Calculated properties

Fe2Ni6Cu (space group C2/m) was studied in r2SCAN, where its mean Bader basin volume (Fe) equals 10.3 Å³, its mean Bader basin volume (Ni) equals 11.1 Å³ and its mean Bader basin volume (Cu) equals 11.0 Å³. Within r2SCAN, Rb$_5$IO$_6$ (space group C2/m, No. 12) is found to have a mean Bader basin volume (Rb) of 26.1 Å³, a mean Bader basin volume (I) of 8.9 Å³ and a mean Bader basin volume (O) of 16.2 Å³. Ba$_2$PtAuAs$_2$ (space group P$\bar{6}$m2, No. 187) was studied in r²SCAN+rVV10, where its mean Bader basin volume (Ba) equals 26.0 Å³, its mean Bader basin volume (Pt) equals 27.3 Å³, its mean Bader basin volume (Au) equals 27.2 Å³ and its mean Bader basin volume (As) equals 25.7 Å³. Ir$_3$InB$_2$ (space group Pmma, No. 51) was studied in r2SCAN, where its mean Bader basin volume (Ir) equals 16.4 Å³, its mean Bader basin volume (In) equals 14.7 Å³ and its mean Bader basin volume (B) equals 6.4 Å³. Within r2SCAN, BaZnIn$_2$Sn (space group I4mm, No. 107) is found to have a mean Bader basin volume (Ba) of 28.8 Å³, a mean Bader basin volume (Zn) of 21.0 Å³, a mean Bader basin volume (In) of 27.8 Å³ and a mean Bader basin volume (Sn) of 33.7 Å³. Within r2SCAN, Mn$_2$Zn$_5$ (space group C2/c, No. 15) is found to have a mean Bader basin volume (Mn) of 13.2 Å³ and a mean Bader basin volume (Zn) of 14.5 Å³. Within r²SCAN+rVV10, RbAu$_3$Se$_2$ (space group P$\bar{3}$m1, No. 164) is found to have a mean Bader basin volume (Rb) of 28.4 Å³, a mean Bader basin volume (Au) of 28.0 Å³ and a mean Bader basin volume (Se) of 27.2 Å³. Within r2SCAN, Hf$_2$PdGa$_2$ (space group P4/mbm, No. 127) is found to have a mean Bader basin volume (Hf) of 15.4 Å³, a mean Bader basin volume (Pd) of 21.8 Å³ and a mean Bader basin volume (Ga) of 17.4 Å³. Within r2SCAN, Sc2Cr3Ge4 (space group P21/c) is found to have a mean Bader basin volume (Sc) of 11.4 Å³, a mean Bader basin volume (Cr) of 12.4 Å³ and a mean Bader basin volume (Ge) of 22.0 Å³. Within r2SCAN, Li$_2$O$_2$ (lithium peroxide) (space group Immm, No. 71) is found to have a mean Bader basin volume (Li) of 2.9 Å³ and a mean Bader basin volume (O) of 14.0 Å³. Within r2SCAN, HfP$_2$ (hafnium diphosphide) (space group Pnma, No. 62) is found to have a mean Bader basin volume (Hf) of 12.3 Å³ and a mean Bader basin volume (P) of 18.4 Å³. Within r²SCAN+rVV10, C$_4$H$_{10}$N$_8$NiS$_2$ (space group C2/c, No. 15) is found to have a mean Bader basin volume (Ni) of 11.5 Å³, a mean Bader basin volume (C) of 5.4 Å³, a mean Bader basin volume (N) of 13.7 Å³, a mean Bader basin volume (H) of 3.3 Å³ and a mean Bader basin volume (S) of 31.0 Å³. Within r²SCAN+rVV10, Fr2NaBiI6 (space group Fm-3m) is found to have a mean Bader basin volume (Fr) of 49.2 Å³, a mean Bader basin volume (Na) of 9.4 Å³, a mean Bader basin volume (Bi) of 23.4 Å³ and a mean Bader basin volume (I) of 54.0 Å³. Within r2SCAN, CaAg2ZnIn (space group Imm2) is found to have a mean Bader basin volume (Ca) of 15.2 Å³, a mean Bader basin volume (Ag) of 24.7 Å³, a mean Bader basin volume (Zn) of 20.2 Å³ and a mean Bader basin volume (In) of 24.0 Å³. Within r2SCAN, VNi$_5$Al$_4$ (space group P4/mmm, No. 123) is found to have a mean Bader basin volume (V) of 10.4 Å³, a mean Bader basin volume (Ni) of 17.0 Å³ and a mean Bader basin volume (Al) of 5.7 Å³. Within r²SCAN+rVV10, Na$_3$VSe$_4$ (space group P$\bar{4}$3m, No. 215) is found to have a mean Bader basin volume (Na) of 11.1 Å³, a mean Bader basin volume (V) of 10.9 Å³ and a mean Bader basin volume (Se) of 47.1 Å³.